Computed values

Within HSE06@PBE, HgZnSSe [R3m] is found to have a computed minimum direct band gap of 1.209 eV.
Within DFT-r2SCAN, Ti6C5 [C2/m] is found to have a Ti-site bond length averaged over the 5 nearest neighbours of 2.152 angstrom.